Computed values

1. Ac3N6PaSr2 in #12: DFT (r2SCAN) Bader partial charge averaged over Sr sites 1.45 e, Bader partial charge averaged over Ac sites 1.90 e, Bader partial charge averaged over Pa sites 2.48 e, Bader partial charge averaged over N sites -1.85 e
2. SrCaPd4Ge2 in P-6m2: DFT (r2SCAN) Bader partial charge averaged over Sr sites 1.41 e, Bader partial charge averaged over Ca sites 1.44 e, Bader partial charge averaged over Pd sites -0.68 e, Bader partial charge averaged over Ge sites -0.06 e
3. Ba2LaNbO6 in #14: DFT (r2SCAN) Bader partial charge averaged over Ba sites 1.58 e, Bader partial charge averaged over La sites 2.10 e, Bader partial charge averaged over Nb sites 2.87 e, Bader partial charge averaged over O sites -1.35 e
4. BLaNNi in #129: DFT (r2SCAN) Bader partial charge averaged over La sites 1.68 e, Bader partial charge averaged over Ni sites -0.17 e, Bader partial charge averaged over B sites 0.52 e, Bader partial charge averaged over N sites -2.03 e
5. Mo in Im-3m: DFT (r2SCAN) Bader partial charge averaged over Mo sites 0.00 e
6. HfRh2Sc3 in #26: DFT (r2SCAN) Bader partial charge averaged over Sc sites 1.41 e, Bader partial charge averaged over Hf sites 1.19 e, Bader partial charge averaged over Rh sites -2.71 e
7. YCu3Pd4O12 in Im-3: r2SCAN+U Bader partial charge averaged over Y sites 2.29 e, Bader partial charge averaged over Cu sites 1.21 e, Bader partial charge averaged over Pd sites 1.45 e, Bader partial charge averaged over O sites -0.98 e
8. KO8PSb2 in #15: DFT (r2SCAN) Bader partial charge averaged over K sites 0.91 e, Bader partial charge averaged over Sb sites 3.14 e, Bader partial charge averaged over P sites 3.90 e, Bader partial charge averaged over O sites -1.39 e
9. H3S2Tl in #2: r2SCAN+rVV10 Bader partial charge averaged over Tl sites 0.61 e, Bader partial charge averaged over H sites 0.03 e, Bader partial charge averaged over S sites -0.34 e
10. HfTiRh2 in P4/mmm: DFT (r2SCAN) Bader partial charge averaged over Hf sites 1.60 e, Bader partial charge averaged over Ti sites 1.42 e, Bader partial charge averaged over Rh sites -1.51 e
11. As2La6P3Sb in #12: r2SCAN+rVV10 Bader partial charge averaged over La sites 1.68 e, Bader partial charge averaged over Sb sites -1.53 e, Bader partial charge averaged over As sites -1.67 e, Bader partial charge averaged over P sites -1.74 e
12. ZnCrSnS4 in Imma: DFT (r2SCAN) Bader partial charge averaged over Zn sites 0.98 e, Bader partial charge averaged over Cr sites 1.38 e, Bader partial charge averaged over Sn sites 1.48 e, Bader partial charge averaged over S sites -0.96 e
13. IrMoZr2 in #225: DFT (r2SCAN) Bader partial charge averaged over Zr sites 1.45 e, Bader partial charge averaged over Mo sites -0.72 e, Bader partial charge averaged over Ir sites -2.18 e
14. Cu2GaS2Se in #9: DFT (r2SCAN) Bader partial charge averaged over Cu sites 0.56 e, Bader partial charge averaged over Ga sites 1.22 e, Bader partial charge averaged over Se sites -0.63 e, Bader partial charge averaged over S sites -0.85 e
15. Ca2InO6V in #14: DFT (r2SCAN) Bader partial charge averaged over Ca sites 1.60 e, Bader partial charge averaged over In sites 1.96 e, Bader partial charge averaged over V sites 2.40 e, Bader partial charge averaged over O sites -1.26 e
16. AlCuMgPt in #216: DFT (r2SCAN) Bader partial charge averaged over Mg sites 1.62 e, Bader partial charge averaged over Pt sites -2.76 e, Bader partial charge averaged over Cu sites -0.59 e, Bader partial charge averaged over Al sites 1.73 e